Task: estimate the rev-vdW-DF2 result for the decomposition step of surface-bound cyclic C(CH2CH)CH(O)CHCHCHCH to cyclic C(CHCH)CH(O)CHCHCHCH plus adsorbed H on Ru(10-11).
Answer: d_TS(C-H), breaking bond 1.50 Å, rigid-slab imaginary frequency at the first-order saddle point, given as a positive number 751 1/cm, net Bader charge of the adsorbate at the transition state -1.27 e and zero-point vibrational energy correction to the forward reaction barrier -0.14 eV

Task: estimate the rev-vdW-DF2 result for CH3C(CH2)(CH3)NH2(a) → CH3C(CH)(CH3)NH2(a) + H(a) on the Mo(110) facet.
Answer: d_TS(C-H), breaking bond 1.52 Å, rigid-slab imaginary frequency at the first-order saddle point, given as a positive number 1042 1/cm, net Bader charge of the adsorbate at the transition state -0.69 e and zero-point vibrational energy correction to the forward reaction barrier -0.16 eV

Task: estimate the rev-vdW-DF2 result for the reaction cyclo[CH2CHCHCHCHCH]* → C6H6* + H* on Rh(111) precovered with 7.9 CO per nm² (supercell area of 1.01 nm²).
Answer: d_TS(C-H), breaking bond 1.21 Å, rigid-slab imaginary frequency at the first-order saddle point, given as a positive number 300 1/cm, net Bader charge of the adsorbate at the transition state 0.28 e and zero-point vibrational energy correction to the forward reaction barrier -0.11 eV

Q: What does rev-vdW-DF2 give for the reaction CH3CO* → CH2CO* + H* on Ir(211)?
A: The d_TS(C-H), breaking bond is 1.49 Å, the rigid-slab imaginary frequency at the first-order saddle point, given as a positive number is 868 1/cm, the net Bader charge of the adsorbate at the transition state is -0.20 e and the zero-point vibrational energy correction to the forward reaction barrier is -0.17 eV.

Q: What does rev-vdW-DF2 give for the reaction Ta(N(CH3)2)2* → Ta(CH3NCH2)(N(CH3)2)* + H* on Al-terminated Al3Ta(110) (remark: the barrier may be too low, as DFT didn't follow the whole path)?
A: The d_TS(C-H), breaking bond is 1.49 Å, the rigid-slab imaginary frequency at the first-order saddle point, given as a positive number is 944 1/cm, the net Bader charge of the adsorbate at the transition state is -1.15 e and the zero-point vibrational energy correction to the forward reaction barrier is -0.13 eV.

Q: What does rev-vdW-DF2 give for the elementary step cyclo[C(CHCH3)CHCHCHCH]* → cyclo[C(CHCH3)CCHCHCH]* + H* on the Ni/Si-terminated NiSi(111) surface (remark: the surface itself rearranges)?
A: The d_TS(C-H), breaking bond is 1.92 Å, the rigid-slab imaginary frequency at the first-order saddle point, given as a positive number is 712 1/cm, the net Bader charge of the adsorbate at the transition state is -2.55 e and the zero-point vibrational energy correction to the forward reaction barrier is -0.18 eV.